## cubic ZrIn6 in Fm-3m, No. 225, neutral indium-on-zirconium antisite (In_Zr), supercell of 28 atoms, under indium-rich conditions
r2SCAN results
formation energy: 1.08 eV

## orthorhombic Ga3AlNAs3 in Pmm2, No. 25, neutral interstitial oxygen (O_i), 32-atom simulation cell, with respect to the elemental phases
r²SCAN+D3(BJ) results
formation energy: -2.22 eV

## Pt3PdSe8, neutral Pt-on-Pd antisite in a sheet, 48-atom cell, from the pure elements
PBEsol results
formation energy: -0.39 eV

## monoclinic BaHBr2 in P2/m, No. 10, neutral vacancy on the hydrogen sublattice (V_H), 32-atom simulation cell, with respect to the elemental phases
SevenNet-0 (machine-learned potential) results
formation energy: 2.04 eV

## trigonal HfOsP in P31m, No. 157, neutral osmium-on-hafnium antisite (Os_Hf), 27-atom simulation cell, with respect to the elemental phases
HSE06 results
remark: doubtful: it includes the strain energy of another functional's geometry
formation energy: 3.23 eV

## orthorhombic Hg3Zn2SeTe4 in Imm2, No. 44, neutral selenium-on-tellurium antisite (Se_Te) (site 4 of 4), 30-atom simulation cell, with respect to the elemental phases
PBEsol+D3(BJ) results
remark: doubtful: it includes the strain energy of another functional's geometry
formation energy: -0.10 eV

## tetragonal Fe2TlS2 in I4/mmm, No. 139, neutral interstitial hydrogen (H_i), 25-atom simulation cell, with respect to the elemental phases
BLYP results
remark: doubtful: it includes the strain energy of another functional's geometry
formation energy: 1.33 eV

## orthorhombic TaNb3C2 in Pmn21, No. 31, neutral vacancy on the carbon sublattice (V_C) (next to 4 Nb and 2 Ta), 24-atom simulation cell, with respect to the elemental phases
mBEEF results
remark: doubtful: it includes the strain energy of another functional's geometry
formation energy: 3.21 eV

## Ti2Ir2Co2ZnAl in P-4m2, neutral Zn-on-Al antisite, 32-atom cell, from the pure elements
SevenNet-0 (machine-learned potential) results
formation energy: 1.42 eV

## rhombohedral HgZn3S4 in R3m, No. 160, neutral vacancy on the sulfur sublattice (V_S) (site 4 of 8), 48-atom simulation cell, with respect to the elemental phases
r²SCAN+SOC results
remark: doubtful: it includes the strain energy of another functional's geometry
formation energy: 4.27 eV

## monoclinic MgZn7O8 in C2/m, No. 12, neutral native oxygen interstitial (O_i), 48-atom simulation cell, with respect to the elemental phases
HSE06 results
formation energy: 2.05 eV

## rhombohedral Ta2RuNiSi2 in R3m, No. 160, neutral native silicon interstitial (Si_i), 24-atom simulation cell, with respect to the elemental phases
HSE06 results
remark: doubtful: it includes the strain energy of another functional's geometry
formation energy: 1.84 eV

## orthorhombic Ca2RhPdSn4 in Amm2, No. 38, neutral rhodium-on-tin antisite (Rh_Sn) (next to 5 Ca, 2 Pd, 1 Rh and 4 Sn), 32-atom simulation cell, with respect to the elemental phases
r2SCAN results
formation energy: 0.71 eV

## monoclinic Cd5ZnTe6 in Pm, No. 6, neutral vacancy on the cadmium sublattice (V_Cd) (site 4 of 5), 24-atom simulation cell, with respect to the elemental phases
HSE06 results
remark: doubtful: it includes the strain energy of another functional's geometry
formation energy: 3.46 eV

## rhombohedral KCd4As3 in R-3m, No. 166, neutral arsenic-on-cadmium antisite (As_Cd) (4-fold site), 32-atom simulation cell, with respect to the elemental phases
PBEsol results
formation energy: 1.20 eV

## trigonal Ti2CuAl in P3m1, No. 156, neutral vacancy on the titanium sublattice (V_Ti) (site 2 of 4), 32-atom simulation cell, with respect to the elemental phases
r2SCAN results
formation energy: 1.64 eV

## rhombohedral Ca2RhAl3 in R-3m, No. 166, neutral rhodium-on-aluminum antisite (Rh_Al), 24-atom simulation cell, with respect to the elemental phases
LDA results
remark: doubtful: it includes the strain energy of another functional's geometry
formation energy: -0.42 eV

## orthorhombic In4NP2As in Pmm2, No. 25, neutral interstitial hydrogen (H_i), 32-atom simulation cell, with respect to the elemental phases
PBEsol results
formation energy: 0.29 eV

## monoclinic Y2ZrO5 in C2/c, No. 15, neutral vacancy on the oxygen sublattice (V_O) (site 3 of 3), 32-atom simulation cell, with respect to the elemental phases
AM05 results
remark: doubtful: it includes the strain energy of another functional's geometry
formation energy: 6.83 eV

## hexagonal BaNi4Ga6 in P-6m2, No. 187, neutral barium-on-gallium antisite (Ba_Ga) (11-fold site), 33-atom simulation cell, with respect to the elemental phases
HSE06 results
remark: doubtful: it includes the strain energy of another functional's geometry
formation energy: 2.87 eV

## cubic ZrBi in P213, No. 198, neutral vacancy on the bismuth sublattice (V_Bi), supercell of 32 atoms, under zirconium-rich conditions
BEEF-vdW results
remark: doubtful: it includes the strain energy of another functional's geometry
formation energy: 1.96 eV

## trigonal AuSnSb in P3m1, No. 156, neutral vacancy on the antimony sublattice (V_Sb), 27-atom simulation cell, with respect to the elemental phases
PET-MAD-S 1.6 (machine-learned potential) results
formation energy: 0.60 eV

## monoclinic HfZr4Se10 in C2/m, No. 12, neutral vacancy on the selenium sublattice (V_Se) (site 3 of 5), 30-atom simulation cell, with respect to the elemental phases
r²SCAN+D3(BJ)-ATM results
formation energy: 3.53 eV

## hexagonal Ti4SnBiN2 in P-6m2, No. 187, neutral vacancy on the bismuth sublattice (V_Bi), 32-atom simulation cell, with respect to the elemental phases
HSE06 results
remark: doubtful: it includes the strain energy of another functional's geometry
formation energy: 0.74 eV

## rhombohedral Ti3VTe6 in R-3, No. 148, neutral tellurium-on-titanium antisite (Te_Ti) (7-fold site), 30-atom simulation cell, with respect to the elemental phases
WC results
remark: doubtful: it includes the strain energy of another functional's geometry
formation energy: 3.04 eV

## ScZrPSe in R3m, neutral Se interstitial, 52-atom cell, from the pure elements
SCAN+rVV10 results
remark: doubtful: it includes the strain energy of another functional's geometry
formation energy: 2.71 eV

## rhombohedral In2Al6As3Sb5 in R3m, No. 160, neutral arsenic-on-antimony antisite (As_Sb) (site 3 of 5), 48-atom simulation cell, with respect to the elemental phases
r2SCAN results
remark: doubtful: it includes the strain energy of another functional's geometry
formation energy: -0.59 eV

## rhombohedral Ni3Cu3S8 in R-3m, No. 166, neutral copper-on-nickel antisite (Cu_Ni), 28-atom simulation cell, with respect to the elemental phases
PBEsol results
formation energy: 1.07 eV

## monoclinic Mg4Zn4S7Se in Pm, No. 6, neutral vacancy on the zinc sublattice (V_Zn) (site 4 of 4), 32-atom simulation cell, with respect to the elemental phases
HSE06 results
formation energy: 4.66 eV

## monoclinic InGa2As2Sb in Cm, No. 8, neutral interstitial hydrogen (H_i), 36-atom simulation cell, with respect to the elemental phases
PBEsol results
formation energy: 1.38 eV

## rhombohedral SrNi2TeO6 in R3, No. 146, neutral vacancy on the nickel sublattice (V_Ni) (site 2 of 2), 40-atom simulation cell, with respect to the elemental phases
r2SCAN results
formation energy: 2.42 eV

## NbVF6 in Fm-3m, neutral F interstitial, 32-atom cell, from the pure elements
PBEsol results
remark: not the ground state
formation energy: -1.96 eV